Calculated properties

MgGd (space group P4/mmm) by r²SCAN => permittivity at 633 nm (ε1) 0.91
Al2Ru3Sc (space group Cmmm) by r²SCAN => permittivity at 633 nm (ε1) -0.31